Relaxed structures from a DFT study of As on Ge's site at the Lomer edge dislocation in Ge (Fd-3m)

They can include metastable forms and reference structures, such as a clean host or a free molecule. Learned potentials proposed many of the starting structures, and made any amorphous part.

The defect in the dipole's cell (AsGe559, charge -1), relaxed in r2SCAN:
560
Lattice="19.962 -20.1924 -2.0262 19.9653 20.1924 1.9898 0 0 16.0607" pbc="T T T"
Ge 20.056 -18.039 -0.017
Ge 22.158 -16.59 -0.019
Ge 18.18 -16.549 -0.014
Ge 20.498 -12.271 -0.016
Ge 24.511 -12.274 -0.021
Ge 16.592 -12.211 -0.011
Ge 12.652 -12.091 -0.01
Ge 10.642 -10.761 -0.011
Ge 14.662 -10.77 -0.016
Ge 18.566 -10.793 -0.015
Ge 22.509 -10.823 -0.019
Ge 26.578 -10.85 -0.024
Ge 8.648 -6.769 -0.007
Ge 12.647 -6.767 -0.01
Ge 16.527 -6.606 -0.012
Ge 20.406 -6.496 -0.016
Ge 24.437 -6.46 -0.021
Ge 28.558 -6.315 -0.025
Ge 32.654 -6.312 -0.03
Ge 10.646 -5.473 -0.009
Ge 6.781 -5.262 -0.007
Ge 14.514 -5.262 -0.012
Ge 18.369 -5.06 -0.014
Ge 22.349 -5.039 -0.019
Ge 26.405 -4.96 -0.021
Ge 34.81 -4.958 -0.033
Ge 30.606 -4.779 -0.026
Ge 9.403 -1.308 -0.008
Ge 11.897 -1.307 -0.01
Ge 5.635 -0.823 -0.004
Ge 15.665 -0.822 -0.014
Ge 19.688 -0.753 -0.017
Ge 1.605 -0.75 0
Ge 23.712 -0.703 -0.018
Ge 37.498 -0.698 -0.036
Ge 27.809 -0.561 -0.031
Ge 33.396 -0.558 -0.036
Ge 19.686 -19.444 1.99
Ge 22.343 -15.157 1.989
Ge 18.365 -15.132 1.994
Ge 20.403 -13.697 1.991
Ge 24.434 -13.739 1.986
Ge 16.524 -13.585 1.996
Ge 10.645 -9.425 1.999
Ge 14.663 -9.427 1.993
Ge 18.566 -9.398 1.993
Ge 22.51 -9.372 1.989
Ge 26.578 -9.349 1.984
Ge 30.607 -9.338 1.98
Ge 8.63 -8.103 1.999
Ge 12.659 -8.102 1.996
Ge 16.591 -7.982 1.993
Ge 20.5 -7.923 1.992
Ge 24.513 -7.923 1.987
Ge 28.587 -7.828 1.983
Ge 10.649 -4.171 1.999
Ge 6.871 -3.9 2.001
Ge 14.43 -3.899 1.996
Ge 18.186 -3.644 1.993
Ge 22.162 -3.608 1.988
Ge 26.264 -3.498 1.983
Ge 34.948 -3.493 1.973
Ge 30.604 -3.242 1.979
Ge 8.875 -2.597 1.999
Ge 12.423 -2.598 1.998
Ge 5.188 -2.219 2.003
Ge 16.114 -2.218 1.995
Ge 20.063 -2.155 1.991
Ge 24.072 -2.112 1.991
Ge 37.144 -2.111 1.972
Ge 28.235 -1.968 1.983
Ge 32.972 -1.968 1.978
Ge 8.278 1.971 2.002
Ge 13.021 1.97 1.996
Ge 4.111 2.111 2.008
Ge 17.18 2.112 1.989
Ge 21.186 2.153 1.989
Ge 25.129 2.216 1.987
Ge 36.075 2.217 1.979
Ge 28.818 2.595 1.99
Ge 32.389 2.594 1.988
Ge 10.649 3.241 1.999
Ge 6.306 3.496 2.004
Ge 14.989 3.5 1.994
Ge 19.089 3.609 1.991
Ge 23.06 3.646 1.988
Ge 26.812 3.897 1.99
Ge 34.392 3.899 1.985
Ge 30.604 4.151 1.992
Ge 8.626 7.823 2.001
Ge 12.667 7.825 1.997
Ge 16.741 7.923 1.992
Ge 20.752 7.926 1.987
Ge 24.658 7.981 1.987
Ge 28.599 8.1 1.983
Ge 10.646 9.335 1.999
Ge 14.675 9.347 1.995
Ge 18.742 9.375 1.989
Ge 22.684 9.402 1.986
Ge 26.588 9.421 1.98
Ge 24.734 13.586 1.985
Ge 16.82 13.74 1.993
Ge 20.853 13.7 1.989
Ge 22.892 15.134 1.986
Ge 18.911 15.158 1.991
Ge 20.056 -18.038 3.998
Ge 22.159 -16.59 3.996
Ge 18.179 -16.55 4
Ge 20.499 -12.27 3.999
Ge 24.511 -12.274 3.994
Ge 16.591 -12.211 4.002
Ge 12.658 -12.086 4.004
Ge 10.642 -10.765 4.005
Ge 14.665 -10.766 4.003
Ge 18.566 -10.794 4.001
Ge 22.51 -10.823 3.997
Ge 26.578 -10.849 3.991
Ge 8.648 -6.771 4.007
Ge 12.647 -6.77 4.004
Ge 16.525 -6.61 4.002
Ge 20.406 -6.496 3.998
Ge 24.437 -6.458 3.993
Ge 28.559 -6.313 3.99
Ge 32.654 -6.311 3.984
Ge 10.646 -5.475 4.006
Ge 6.782 -5.264 4.008
Ge 14.514 -5.263 4.003
Ge 18.367 -5.063 4.001
Ge 22.349 -5.038 3.996
Ge 26.406 -4.958 3.992
Ge 34.808 -4.955 3.981
Ge 30.606 -4.777 3.987
Ge 9.403 -1.308 4.007
Ge 11.897 -1.307 4.005
Ge 5.635 -0.823 4.011
Ge 15.664 -0.822 4.001
Ge 19.687 -0.752 3.998
Ge 1.606 -0.749 4.015
Ge 23.712 -0.701 3.998
Ge 37.497 -0.696 3.98
Ge 27.812 -0.56 3.992
Ge 33.392 -0.558 3.987
Ge 7.866 0.556 4.009
Ge 13.435 0.558 4.004
Ge 3.76 0.695 4.015
Ge 17.537 0.7 3.997
Ge 21.563 0.752 3.997
Ge 25.584 0.822 3.994
Ge 35.622 0.822 3.985
Ge 29.355 1.301 3.993
Ge 31.85 1.302 3.991
Ge 10.648 4.775 4.007
Ge 6.443 4.957 4.012
Ge 14.849 4.959 4.001
Ge 18.903 5.039 3.998
Ge 22.878 5.062 3.994
Ge 26.734 5.265 3.994
Ge 34.476 5.266 3.989
Ge 30.606 5.481 3.99
Ge 8.6 6.309 4.009
Ge 12.695 6.311 4.004
Ge 16.816 6.46 4.001
Ge 20.843 6.5 3.996
Ge 24.72 6.608 3.993
Ge 28.602 6.768 3.991
Ge 32.609 6.77 3.987
Ge 14.676 10.848 4.003
Ge 18.744 10.826 3.997
Ge 22.689 10.796 3.994
Ge 26.593 10.764 3.989
Ge 24.665 12.211 3.99
Ge 16.741 12.275 4
Ge 20.756 12.273 3.995
Ge 12.666 12.366 4.004
Ge 19.097 16.591 3.998
Ge 23.08 16.55 3.995
Ge 21.201 18.037 3.997
Ge 19.686 -19.444 6.004
Ge 22.343 -15.157 6.004
Ge 18.365 -15.132 6.007
Ge 20.403 -13.697 6.006
Ge 24.434 -13.739 6.001
Ge 16.525 -13.585 6.009
Ge 10.645 -9.425 6.012
Ge 14.663 -9.427 6.013
Ge 18.567 -9.398 6.008
Ge 22.511 -9.37 6.005
Ge 26.578 -9.348 5.999
Ge 30.607 -9.337 5.996
Ge 8.629 -8.103 6.016
Ge 12.66 -8.102 6.012
Ge 16.591 -7.982 6.011
Ge 20.5 -7.922 6.007
Ge 24.514 -7.92 6.002
Ge 28.587 -7.827 5.998
Ge 10.649 -4.171 6.013
Ge 6.871 -3.9 6.015
Ge 14.43 -3.899 6.011
Ge 18.186 -3.644 6.007
Ge 22.162 -3.608 6.003
Ge 26.263 -3.501 6.001
Ge 34.949 -3.496 5.99
Ge 30.604 -3.244 5.995
Ge 8.875 -2.597 6.014
Ge 12.423 -2.598 6.013
Ge 5.188 -2.219 6.018
Ge 16.114 -2.218 6.009
Ge 20.063 -2.155 6.005
Ge 24.072 -2.113 6.005
Ge 37.144 -2.112 5.986
Ge 28.233 -1.974 5.998
Ge 32.974 -1.974 5.992
Ge 8.279 1.971 6.017
Ge 13.021 1.97 6.011
Ge 4.111 2.111 6.023
Ge 17.18 2.112 6.004
Ge 21.186 2.154 6.004
Ge 25.131 2.218 5.999
Ge 36.072 2.219 5.991
Ge 28.826 2.6 5.996
Ge 32.381 2.599 5.994
Ge 10.649 3.241 6.014
Ge 6.306 3.495 6.019
Ge 14.988 3.5 6.009
Ge 19.089 3.609 6.006
Ge 23.061 3.645 6.002
Ge 26.817 3.897 5.998
Ge 34.387 3.898 5.994
Ge 30.603 4.167 5.996
Ge 8.626 7.824 6.016
Ge 12.667 7.826 6.012
Ge 16.741 7.923 6.007
Ge 20.751 7.927 6.003
Ge 24.658 7.981 6
Ge 28.593 8.105 5.997
Ge 10.646 9.336 6.014
Ge 14.675 9.348 6.011
Ge 18.741 9.375 6.005
Ge 22.684 9.401 6.001
Ge 26.585 9.424 5.999
Ge 24.736 13.582 5.999
Ge 16.819 13.741 6.007
Ge 20.853 13.7 6.003
Ge 22.894 15.131 6.001
Ge 18.911 15.158 6.005
Ge 20.056 -18.039 8.012
Ge 22.158 -16.59 8.01
Ge 18.18 -16.549 8.013
Ge 20.498 -12.27 8.014
Ge 24.511 -12.274 8.009
Ge 16.592 -12.211 8.015
Ge 12.651 -12.091 8.018
Ge 10.642 -10.761 8.022
Ge 14.662 -10.77 8.022
Ge 18.566 -10.793 8.015
Ge 22.51 -10.823 8.012
Ge 26.578 -10.849 8.006
Ge 8.647 -6.769 8.022
Ge 12.647 -6.767 8.018
Ge 16.527 -6.605 8.017
Ge 20.407 -6.496 8.014
Ge 24.438 -6.457 8.01
Ge 28.559 -6.313 8.006
Ge 32.654 -6.31 8.001
Ge 10.646 -5.472 8.021
Ge 6.781 -5.262 8.023
Ge 14.514 -5.262 8.019
Ge 18.37 -5.059 8.015
Ge 22.349 -5.038 8.012
Ge 26.406 -4.957 8.01
Ge 34.808 -4.955 7.999
Ge 30.606 -4.777 8.003
Ge 9.403 -1.309 8.021
Ge 11.897 -1.307 8.02
Ge 5.635 -0.823 8.026
Ge 15.664 -0.822 8.016
Ge 19.687 -0.753 8.012
Ge 1.606 -0.75 8.03
Ge 23.712 -0.701 8.012
Ge 37.497 -0.696 7.994
Ge 27.812 -0.56 8.004
Ge 33.392 -0.558 7.999
Ge 7.866 0.556 8.024
Ge 13.435 0.557 8.019
Ge 3.76 0.695 8.03
Ge 17.537 0.7 8.012
Ge 21.563 0.752 8.011
Ge 25.584 0.822 8.006
Ge 35.622 0.822 7.996
Ge 29.355 1.301 7.999
Ge 31.85 1.302 7.997
Ge 10.648 4.775 8.022
Ge 6.443 4.957 8.027
Ge 14.849 4.959 8.016
Ge 18.903 5.039 8.012
Ge 22.878 5.062 8.008
Ge 26.734 5.265 8.002
Ge 34.476 5.266 7.998
Ge 30.606 5.482 8.002
Ge 8.6 6.309 8.024
Ge 12.695 6.311 8.019
Ge 16.816 6.46 8.016
Ge 20.843 6.5 8.01
Ge 24.72 6.608 8.006
Ge 28.601 6.769 8.003
Ge 32.609 6.77 8
Ge 14.676 10.849 8.018
Ge 18.743 10.828 8.013
Ge 22.688 10.797 8.008
Ge 26.592 10.764 8.008
Ge 24.665 12.211 8.009
Ge 16.74 12.277 8.015
Ge 20.756 12.274 8.01
Ge 12.665 12.368 8.019
Ge 19.097 16.59 8.014
Ge 23.08 16.55 8.009
Ge 21.201 18.037 8.011
Ge 19.684 -19.444 10.02
Ge 22.343 -15.158 10.019
Ge 18.365 -15.133 10.022
Ge 20.403 -13.697 10.021
Ge 24.434 -13.739 10.016
Ge 16.53 -13.58 10.024
Ge 10.645 -9.42 10.027
Ge 14.666 -9.42 10.024
Ge 18.567 -9.397 10.023
Ge 22.511 -9.371 10.02
Ge 26.578 -9.349 10.014
Ge 30.607 -9.338 10.011
Ge 8.628 -8.1 10.03
Ge 12.661 -8.098 10.027
Ge 16.594 -7.977 10.024
Ge 20.501 -7.923 10.022
Ge 24.513 -7.922 10.017
Ge 28.587 -7.828 10.013
Ge 10.649 -4.17 10.029
Ge 6.87 -3.899 10.03
Ge 14.431 -3.898 10.026
Ge 18.186 -3.643 10.023
Ge 22.162 -3.608 10.019
Ge 26.264 -3.498 10.019
Ge 34.947 -3.493 10.008
Ge 30.604 -3.242 10.012
Ge 8.875 -2.596 10.029
Ge 12.423 -2.598 10.028
Ge 5.187 -2.219 10.033
Ge 16.114 -2.217 10.024
Ge 20.064 -2.154 10.021
Ge 24.072 -2.112 10.02
Ge 37.144 -2.111 10.001
Ge 28.235 -1.967 10.013
Ge 32.972 -1.968 10.007
Ge 8.278 1.97 10.032
Ge 13.021 1.97 10.026
Ge 4.111 2.111 10.038
Ge 17.181 2.112 10.019
Ge 21.186 2.153 10.018
Ge 25.129 2.216 10.012
Ge 36.074 2.217 10.004
Ge 28.818 2.596 10.002
Ge 32.389 2.595 10.001
Ge 10.649 3.241 10.029
Ge 6.306 3.495 10.034
Ge 14.989 3.5 10.024
Ge 19.089 3.609 10.021
Ge 23.06 3.646 10.015
Ge 26.812 3.897 10.007
Ge 34.392 3.899 10.002
Ge 30.603 4.152 9.999
Ge 8.626 7.823 10.031
Ge 12.667 7.825 10.027
Ge 16.741 7.923 10.022
Ge 20.751 7.926 10.017
Ge 24.657 7.982 10.012
Ge 28.599 8.101 10.011
Ge 10.646 9.335 10.029
Ge 14.675 9.348 10.026
Ge 18.741 9.375 10.02
Ge 22.684 9.402 10.016
Ge 26.588 9.421 10.018
Ge 24.734 13.587 10.014
Ge 16.818 13.742 10.025
Ge 20.853 13.701 10.019
Ge 22.892 15.134 10.016
Ge 18.91 15.158 10.021
Ge 20.046 -18.039 12.028
Ge 22.152 -16.59 12.026
Ge 18.169 -16.547 12.03
Ge 20.499 -12.27 12.029
Ge 24.511 -12.274 12.024
Ge 16.593 -12.21 12.032
Ge 12.659 -12.072 12.034
Ge 10.642 -10.754 12.036
Ge 14.671 -10.759 12.033
Ge 18.568 -10.792 12.031
Ge 22.51 -10.823 12.027
Ge 26.578 -10.85 12.021
Ge 8.647 -6.768 12.038
Ge 12.647 -6.766 12.034
Ge 16.527 -6.606 12.033
Ge 20.407 -6.496 12.029
Ge 24.437 -6.46 12.024
Ge 28.558 -6.315 12.021
Ge 32.654 -6.312 12.015
Ge 10.646 -5.472 12.036
Ge 6.781 -5.262 12.038
Ge 14.515 -5.261 12.034
Ge 18.369 -5.06 12.031
Ge 22.349 -5.038 12.027
Ge 26.405 -4.96 12.024
Ge 34.809 -4.958 12.012
Ge 30.606 -4.779 12.017
Ge 9.403 -1.308 12.037
Ge 11.898 -1.307 12.036
Ge 5.635 -0.822 12.042
Ge 15.665 -0.822 12.032
Ge 19.688 -0.752 12.028
Ge 1.605 -0.749 12.045
Ge 23.712 -0.703 12.028
Ge 37.497 -0.698 12.01
Ge 27.809 -0.561 12.027
Ge 33.396 -0.558 12.022
Ge 7.865 0.556 12.04
Ge 13.435 0.558 12.034
Ge 3.759 0.695 12.045
Ge 17.538 0.7 12.027
Ge 21.565 0.752 12.026
Ge 25.583 0.823 12.02
Ge 35.623 0.823 12.011
Ge 29.358 1.303 12.004
Ge 31.847 1.305 12.003
Ge 10.648 4.775 12.037
Ge 6.442 4.956 12.042
Ge 14.85 4.959 12.031
Ge 18.904 5.038 12.028
Ge 22.877 5.061 12.023
Ge 26.725 5.263 12.012
Ge 34.485 5.263 12.007
Ge 30.606 5.506 11.982
Ge 8.599 6.308 12.039
Ge 12.695 6.311 12.035
Ge 16.816 6.46 12.031
Ge 20.842 6.5 12.026
Ge 24.714 6.612 12.021
Ge 28.583 6.774 12.031
Ge 32.627 6.776 12.028
Ge 14.676 10.848 12.033
Ge 18.744 10.827 12.028
Ge 22.688 10.797 12.023
Ge 26.589 10.77 12.02
Ge 24.662 12.215 12.021
Ge 16.741 12.275 12.03
Ge 20.755 12.273 12.025
Ge 12.666 12.367 12.034
Ge 19.097 16.591 12.029
Ge 23.079 16.551 12.025
Ge 21.2 18.038 12.027
Ge 19.684 -19.444 14.036
Ge 22.343 -15.158 14.034
Ge 18.365 -15.133 14.04
Ge 20.403 -13.697 14.036
Ge 24.434 -13.739 14.031
Ge 16.53 -13.58 14.041
Ge 10.645 -9.42 14.045
Ge 14.666 -9.421 14.042
Ge 18.567 -9.398 14.039
Ge 22.511 -9.371 14.035
Ge 26.578 -9.349 14.029
Ge 30.607 -9.338 14.026
Ge 8.628 -8.1 14.045
Ge 12.661 -8.098 14.042
Ge 16.594 -7.978 14.04
Ge 20.5 -7.923 14.037
Ge 24.513 -7.923 14.033
Ge 28.587 -7.828 14.028
Ge 10.649 -4.17 14.044
Ge 6.87 -3.9 14.046
Ge 14.43 -3.898 14.042
Ge 18.186 -3.643 14.038
Ge 22.162 -3.609 14.034
Ge 26.261 -3.503 14.031
Ge 34.951 -3.498 14.021
Ge 30.604 -3.247 14.026
Ge 8.875 -2.596 14.045
Ge 12.424 -2.598 14.043
Ge 5.187 -2.219 14.049
Ge 16.114 -2.218 14.04
Ge 20.063 -2.154 14.036
Ge 24.072 -2.113 14.036
Ge 37.144 -2.113 14.017
Ge 28.234 -1.977 14.029
Ge 32.973 -1.978 14.023
Ge 8.277 1.97 14.048
Ge 13.022 1.97 14.042
Ge 17.185 2.112 14.035
Ge 21.197 2.153 14.034
Ge 25.145 2.214 14.03
Ge 36.059 2.215 14.022
Ge 28.811 2.579 14.026
Ge 32.395 2.579 14.024
Ge 10.649 3.241 14.045
Ge 6.303 3.495 14.049
Ge 14.991 3.5 14.039
Ge 19.096 3.609 14.036
Ge 23.072 3.648 14.032
Ge 26.816 3.917 14.028
Ge 34.389 3.919 14.024
As 30.604 4.18 14.026
Ge 8.626 7.823 14.047
Ge 12.667 7.825 14.042
Ge 16.741 7.923 14.038
Ge 20.751 7.926 14.033
Ge 24.656 7.982 14.03
Ge 28.591 8.119 14.027
Ge 10.646 9.335 14.044
Ge 14.675 9.348 14.041
Ge 18.741 9.375 14.035
Ge 22.683 9.402 14.031
Ge 26.579 9.432 14.029
Ge 24.734 13.586 14.03
Ge 16.82 13.74 14.039
Ge 20.853 13.7 14.034
Ge 22.892 15.134 14.032
Ge 18.911 15.158 14.036
Ge 4.106 2.111 14.053
Ge 13.435 0.557 16.05
Ge 17.538 0.7 16.043
Ge 21.564 0.752 16.043
Ge 25.583 0.823 16.041
Ge 35.624 0.823 16.032
Ge 29.358 1.303 16.048
Ge 31.847 1.304 16.046
Ge 14.85 4.959 16.046
Ge 18.904 5.038 16.043
Ge 22.878 5.061 16.04
Ge 26.725 5.262 16.045
Ge 34.485 5.263 16.041
Ge 12.695 6.311 16.05
Ge 16.816 6.46 16.046
Ge 20.843 6.5 16.04
Ge 24.715 6.612 16.038
Ge 28.583 6.774 16.023
Ge 32.627 6.776 16.02
Ge 14.676 10.848 16.049
Ge 18.744 10.826 16.043
Ge 22.688 10.797 16.039
Ge 26.589 10.77 16.038
Ge 24.662 12.215 16.038
Ge 16.741 12.275 16.045
Ge 20.755 12.273 16.041
Ge 12.666 12.366 16.05
Ge 19.098 16.59 16.044
Ge 23.079 16.551 16.04
Ge 21.201 18.037 16.042
Ge 7.865 0.556 16.055
Ge 3.759 0.695 16.061
Ge 10.648 4.775 16.052
Ge 6.442 4.956 16.057
Ge 30.606 5.507 16.071
Ge 8.599 6.308 16.054
